RPBE//rev-vdW-DF2 run on reaction Rh(acac)(cod)* + O* → Rh(cyclo[CH2CH2CHCHCH2CHCHCH])(acac)* + OH* on Rh(111), acac: acetylacetonate, cod: 1,5-cyclooctadiene (remark: this method puts whole depositions too far uphill) finished: reaction energy (each species adsorbed separately) = 0.53 eV
rev-vdW-DF2 run on Cl-transfer step from adsorbed Al(CH3)2Cl to the Mo(321) surface, Al(CH3)2Cl* → Al(CH3)2* + Cl* (remark: this method puts whole depositions too far uphill) finished: reaction energy (each species adsorbed separately) = -0.66 eV
r2SCAN+rVV10//rev-vdW-DF2 run on reaction Al(C2H5)(hfac)* → Al(hfac)* + C2H5* on Al-terminated θ-CuAl2(001), hfac: hexafluoroacetylacetonate (remark: this method puts whole depositions too far uphill) finished: reaction energy (each species adsorbed separately) = 0.87 eV
rev-vdW-DF2 run on surface step HCOOH* + Cl* → HCOO* + HCl* on the (110) face of tungsten (remark: not checked against measurements) finished: reaction energy (each species adsorbed separately) = 1.28 eV
HSE06-D3(BJ)//r2SCAN+rVV10 run on non-crystalline SiO2 with 4.1 surface OH groups per square nanometer, reaction [C4H10O3P]* + Mo(CO)6 → [C4H10O3P]Mo(CO)5* + CO at a full inhibitor layer of butylphosphonic acid (bound by BuPO3H2 + OH* → PC4H10O3* + H2O; 3.4 per nm²), lateral cell area: 1.45 nm² (remark: not checked against measurements; one patch of a glass that a learned potential made; the separated products may be too high; the slab has a lower form) finished: reaction energy (from the separated reactants to the separated products) = 0.53 eV
r2SCAN on r2SCAN+rVV10 geometries run on AlN in the amorphous state, reaction Al-N + HCl → Al-Cl + H-N of one molecule with one Al-N bond, one typical site: 1.92 Å bond, attacked Al with 4 N neighbors, leaving N with 4 Al neighbors, angles to the bond 102°, 106° and 124° (remark: the same calculation in r2SCAN+rVV10 missed its lab check on reaction energies; a learned potential made the glass; other bonds change too; the search is unsure in glasses with a metal; the molecule falls apart with no barrier) finished: reaction energy (from the free gas and the empty glass, negative if favourable) = 2.60 eV
r2SCAN+rVV10 run on bare Ru(0001) surface, reaction Ru(EtCp)(NC4H4) → Ru(EtCp)* + NC4H4* (Ru(EtCp)(NC4H4) = (ethylcyclopentadienyl)(pyrrolyl)ruthenium) at a full inhibitor layer of bis(dimethylamino)dimethylsilane (bound by SiMe2(NMe2)2 → SiC6H17N2* + ½ H2; 1.9 per nm²), lateral cell area: 1.57 nm² (remark: not checked against measurements; the inhibitors move aside, over an unknown barrier) finished: reaction energy (from the separated reactants to the adsorbed products) = -0.85 eV
RPBE//rev-vdW-DF2 run on the reaction C2* → 2 C* on Al/Sc-terminated Al3Sc(111) (remark: not checked against measurements; the surface itself rearranges; an adsorbed atom has sunk below the surface) finished: reaction energy (each species adsorbed separately) = -0.26 eV
rev-vdW-DF2 run on the reaction TiCl4* + Si* → TiCl3* + SiCl* on Si-terminated C49-TiSi2(021) (axes a < c < b) (remark: this method puts whole depositions too far uphill; the surface itself rearranges) finished: reaction energy (each species adsorbed separately) = -1.22 eV
optB88-vdW//rev-vdW-DF2 run on surface step Ir(CH2CHCH2)2* + H* → Ir(CH2CHCH2)* + CH3CHCH2* on the (111) face of iridium (remark: this method puts whole depositions too far uphill) finished: reaction energy (each species adsorbed separately) = 0.13 eV
optB88-vdW//rev-vdW-DF2 run on the reaction CH3CO* + O* → CH2CO* + OH* on Co(0001) (remark: not checked against measurements) finished: reaction energy (each species adsorbed separately) = 0.52 eV
rev-vdW-DF2 run on the reaction SiCl3N(CH3)2* → SiCl2N(CH3)2* + Cl* on Si-terminated TaSi2(10-12) (remark: not checked against measurements) finished: reaction energy (each species adsorbed separately) = -1.43 eV